DFT results

- gaseous MnCp(CO)2(OH2)⁺, doublet, cation of: aquadicarbonyl(cyclopentadienyl)manganese: PBE0-D3(BJ)//ωB97X-D3(BJ) electronic energy of the sextet relative to the doublet 0.38 eV, electronic energy of the quartet relative to the doublet 0.45 eV